DFT results

Within r2SCAN on PBEsol geometries, a random distribution of tungsten vacancies in tungsten disilicide in I4/mmm (W-site fraction 17%, overall site fraction 5.8/100) is found to have an approximate W share of the projected DOS at the Fermi level of 68 % and an approximate Si share of the projected DOS at the Fermi level of 32 %.

Randomly distributed N interstitials in tungsten in Im-3m (c = 6.0/100 per lattice site) was studied in r2SCAN on PBEsol geometries, where its approximate W share of the projected DOS at the Fermi level equals 99 % and its approximate N share of the projected DOS at the Fermi level equals 1 %.

Randomly distributed Si_Rh substitutional defects in rhodium silicide in Pnma (Rh-site fraction 6%, overall site fraction 3.0/100) was studied in r2SCAN on PBEsol geometries (remark: a cell changed shape, which a film might not allow), where its approximate Si share of the projected DOS at the Fermi level equals 15 % and its approximate Rh share of the projected DOS at the Fermi level equals 85 %.

Within r2SCAN on PBEsol geometries, a-Sc80Al20 (melt-quench model) (remark: a learned potential made the glass) is found to have an approximate Sc contribution to the projected density of states at the Fermi level of 98 % and an approximate Al contribution to the projected density of states at the Fermi level of 2 %.

Within r2SCAN on PBEsol geometries, randomly distributed O interstitials in aluminum in Fm-3m (c = 12.0/100 per lattice site) is found to have an approximate Al share of the projected DOS at the Fermi level of 90 % and an approximate O share of the projected DOS at the Fermi level of 10 %.

Randomly distributed O interstitials in ruthenium aluminide in Pm-3m (c = 11.8/100 per lattice site) was studied in r2SCAN on PBEsol geometries, where its approximate Ru share of the projected DOS at the Fermi level equals 97 %, its approximate Al share of the projected DOS at the Fermi level equals 0.0 % and its approximate O share of the projected DOS at the Fermi level equals 3 %.

Within r2SCAN on PBEsol geometries, randomly distributed O_N substitutional defects in titanium nitride in Fm-3m (N-site fraction 24%, overall site fraction 12.0/100) is found to have an approximate Ti share of the projected DOS at the Fermi level of 90 %, an approximate N share of the projected DOS at the Fermi level of 7 % and an approximate O share of the projected DOS at the Fermi level of 3 %.

a-TiSi (melt-quench model) was studied in r2SCAN on PBEsol geometries (remark: a learned potential made the glass), where its approximate Ti contribution to the projected density of states at the Fermi level equals 92 % and its approximate Si contribution to the projected density of states at the Fermi level equals 8 %.

Randomly distributed C interstitials in nickel monoaluminide in Pm-3m (concentration of 6.1 per 100 lattice sites, initially placed at the site identified by a DFT search) was studied in r2SCAN on PBEsol geometries (remark: the interstitials may not be on their most stable site; many interstitials left their starting site; a cell changed shape, which a film might not allow; not fully relaxed), where its approximate Ni share of the projected DOS at the Fermi level equals 88 %, its approximate Al share of the projected DOS at the Fermi level equals 8 % and its approximate C share of the projected DOS at the Fermi level equals 4 %.

Randomly placed Mo atoms on Al sites in Mo3Al in Pm-3n (12.0 per 100 lattice sites, or 48% of the Al sites) was studied in r2SCAN on PBEsol geometries, where its approximate Al share of the projected DOS at the Fermi level equals 0.0 % and its approximate Mo share of the projected DOS at the Fermi level equals 100 %.

Within r2SCAN on PBEsol geometries, anti-site disordering in titanium aluminide in P4/mmm (S_LRO = 0.90, versus 1 for the ordered crystal and 0 for random site occupancy) is found to have an approximate Ti share of the projected DOS at the Fermi level of 98 % and an approximate Al share of the projected DOS at the Fermi level of 2 %.

Within r2SCAN on PBEsol geometries, randomly distributed Rh_Al substitutional defects in rhodium aluminide in Pm-3m (Al-site fraction 24%, overall site fraction 11.8/100) (remark: a cell changed shape, which a film might not allow) is found to have an approximate Rh share of the projected DOS at the Fermi level of 100 % and an approximate Al share of the projected DOS at the Fermi level of 0.0 %.